{"compound": "α-quartz O2Si", "space_group": "P3221", "system": "Sb_Si defect, N↑ − N↓ equivalent to 0 μB at q = +1 and 1 μB at q = 0", "method": "HSE06", "remark": "one vibration describes it poorly; such barriers missed their lab check, and real ones can be far lower", "hole capture barrier Eb (classical, CCD, initial charge state q = 0) [eV]": 0.56, "non-radiative hole-capture barrier by Marcus theory, starting from charge state 0 [eV]": 0.43}
{"compound": "monoclinic HfO2", "space_group": "P21/c", "system": "Ni_Hf defect, N↑ − N↓ equivalent to 1 μB at q = +1 and 2 μB at q = 0", "method": "HSE06", "remark": "the same atoms are lower as another defect; the spin is unsure; the carrier changes its orbital on the way; the host also self-traps holes; from an extrapolated curve; such barriers missed their lab check, and real ones can be far lower", "hole capture barrier Eb (classical, CCD, initial charge state q = 0) [eV]": 0.05}
{"compound": "Si-I", "system": "In_Si–B_Si complex, N↑ − N↓ equivalent to 1 μB at q = -1 and 0 μB at q = -2", "method": "HISS", "remark": "the pair isn't bound at some charges; such barriers missed their lab check, and real ones can be far lower", "classical barrier for electron capture at charge state -1 (configuration-coordinate diagram) [eV]": 0.13, "Marcus barrier height for electron trapping at the defect with charge -1 [eV]": 0.18, "non-radiative hole-capture barrier by Marcus theory, starting from charge state -2 [eV]": 0.45}
{"compound": "InGaZnO4", "space_group": "P2/m", "system": "interstitial N, with its cations ordered, net spin 2 μB at charge +1 and 1 μB at charge 0, in a metastable form at charge +1", "method": "DD-r²SCAN", "remark": "one charge is never the lowest (negative U); from an extrapolated curve; such barriers missed their lab check, and real ones can be far lower", "classical barrier for electron capture at charge state +1 (configuration-coordinate diagram) [eV]": 0.00, "hole capture barrier Eb (classical, CCD, initial charge state q = 0) [eV]": 0.29}
{"compound": "4H-CSi", "space_group": "P63mc", "system": "B_i defect, overall spin moment 0 μB when the defect charge is +3, 1 μB when it is +2, metastable arrangement when it is +2", "method": "HISS", "remark": "one vibration describes it poorly; such barriers missed their lab check, and real ones can be far lower", "hole capture barrier Eb (classical, CCD, initial charge state q = +2) [eV]": 0.31}
{"compound": "β-Si3N4", "space_group": "P63/m", "system": "Nb on Si's site, net spin 2 μB at charge -1 and 1 μB at charge -2", "method": "DD-r²SCAN", "remark": "such barriers missed their lab check, and real ones can be far lower", "classical barrier for electron capture at charge state -1 (configuration-coordinate diagram) [eV]": 0.01, "Marcus barrier height for electron trapping at the defect with charge -1 [eV]": 0.00}
{"compound": "bixbyite In2O3", "space_group": "Ia-3", "system": "Be_In defect, In site surrounded by 6 O atoms averaging 2.19 Å away, m_tot(q = +1) = 2 μB, m_tot(q = 0) = 1 μB", "method": "HSE06", "remark": "the same atoms are lower as another defect; the carrier changes its orbital on the way; from an extrapolated curve; such barriers missed their lab check, and real ones can be far lower", "classical barrier for electron capture at charge state +1 (configuration-coordinate diagram) [eV]": 0.07, "Marcus barrier height for electron trapping at the defect with charge +1 [eV]": 0.12}
{"compound": "wurtzite GaN", "space_group": "P63mc", "system": "B on Ga's site next to a vacancy of Ga, net spin 2 μB at charge -1 and 1 μB at charge -2", "method": "HSE06", "remark": "from an extrapolated curve; such barriers missed their lab check, and real ones can be far lower", "classical barrier for electron capture at charge state -1 (configuration-coordinate diagram) [eV]": 0.25, "hole capture barrier Eb (classical, CCD, initial charge state q = -2) [eV]": 1.18}
{"compound": "β-Ga2O3", "system": "Te_O defect, O site surrounded by 3 Ga atoms averaging 1.91 Å away, m_tot(q = +2) = 0 μB, m_tot(q = +1) = 1 μB", "method": "r2SCAN", "remark": "a lower electronic state was found; one charge is never the lowest (negative U); from an extrapolated curve; such barriers missed their lab check, and real ones can be far lower", "classical barrier for electron capture at charge state +2 (configuration-coordinate diagram) [eV]": 0.00, "Marcus barrier height for electron trapping at the defect with charge +2 [eV]": 0.00}
{"compound": "α-Al2O3", "space_group": "R-3c", "system": "Ir on Al's site, net spin 0 μB at charge 0 and 1 μB at charge -1", "method": "HSE06", "remark": "the carrier changes its orbital on the way; from an extrapolated curve; such barriers missed their lab check, and real ones can be far lower", "classical barrier for electron capture at charge state 0 (configuration-coordinate diagram) [eV]": 0.00}
{"compound": "m-O2Zr", "system": "Hg_Zr defect, overall spin moment 0 μB when the defect charge is 0, 1 μB when it is -1, metastable arrangement when it is -1", "method": "HSE06", "remark": "one charge is never the lowest (negative U); the host also self-traps holes; such barriers missed their lab check, and real ones can be far lower", "hole capture barrier Eb (classical, CCD, initial charge state q = -1) [eV]": 1.56, "non-radiative hole-capture barrier by Marcus theory, starting from charge state -1 [eV]": 1.36}